Simulation summary

Ge1 Mo1 Ru1 (P-6m2) | r2SCAN meta-GGA | elastic-constant Debye temperature TD: 419.9 K